Simulation summary

crystal & symmetry & case & functional & remark & result \\
\hline
Si3Ge (P-4m2) with Te on 12.5% of the Ge sites (1.5×10²¹ cm⁻³) & - & ordered alloy, periodic array of neutral dopants, at the undoped r2SCAN lattice, no spin-orbit coupling & HSE06 on r2SCAN geometries & not checked against measurements & rms electron–impurity matrix element times supercell volume at momentum transfer 1.14 Å⁻¹, 0.20 eV from the band edge 180 eV Å³ \\
Rh adatom on Rh(111), ε_biax = −1.5% & - & - & transition-state theory on PBEsol & not checked against measurements; only a scale, as the barrier is under 3 kT & jump rate per path along the easiest diffusion direction at 400 °C 1.3e+11 s⁻¹ \\
the reaction Mo(NH)(CO)2* → Mo(CO)2* + NH* on Mo/N-terminated β-Mo2N(001) & - & - & harmonic transition-state theory on RPBE//rev-vdW-DF2 & the surface itself rearranges & log10(k_rev/s⁻¹) at 300 °C, per site at unit coverages 4.0 \\
polar o-ZrO2 with 9.38% of the cations replaced by Be and 4.69% of the O sites left vacant as compensation & - & relaxed lattice parameters and positions (zero stress), one Zr29Be3O61 SQS, no configurational averaging & r2SCAN & not checked against measurements; a more distorted form of the stress-free polar phase is lower & computed band gap E_g (counting any defect levels) 4.20 eV \\
wz-AlN:Mg,Ti with 16.7% Mg and 16.7% Ti as percentages of all cation sites & - & (0001) layer biaxially strained by -1%, one Al32Mg8Ti8N48 quasirandom cell, no configurational averaging & PBEsol & not checked against measurements & ε_11^S (static, ⊥ c) 9.83; κ_33 (static, fixed strain) 12.12 \\
AlN(10-10), with one NH2 on each top Al and one H on each top N & - & reaction N-AlMeCl* + H → N-AlCl(CH2)* + H2 (hydrogen abstraction by a radical; following N-H* + AlMe2Cl → N-AlMeCl* + CH4; the grafted Al is bonded to one N and one NH2 of the surface), 0.93 nm² cell & RPBE//r2SCAN+rVV10 & not checked against measurements; no other adsorption site was searched & binding energy of the reactant to the surface (negative if bound) 0.10 eV \\
silylation channel of the gas-phase Si(CH3)4 + SiH4 reaction leading to CH3Si(CH3)2SiH3 + CH4 & - & - & ωB97M-V//ωB97X-D3(BJ) & not checked against measurements & reaction enthalpy ΔH_r (298 K) 10.8 kJ/mol; Gibbs free energy change for the reaction at 100 °C and 1 bar 4.3 kJ/mol; Gibbs free energy change for the reaction at 200 °C and 1 bar 2.9 kJ/mol; Gibbs free energy change for the reaction at 300 °C and 1 bar 1.6 kJ/mol; Gibbs free energy change for the reaction at 400 °C and 1 bar 0.4 kJ/mol \\
gallium monophosphide & F-43m, cubic & full screw dislocation, Burgers vector 1/2⟨110⟩, line along ⟨110⟩, core structure: shuffle set, in the middle of a six-membered ring, dipole array with cores 19 Å apart & dielectric-dependent r2SCAN hybrid on r2SCAN geometries & not checked against measurements & line energy of the dislocation, sum of core energy and elastic strain energy 0.987 eV/Å \\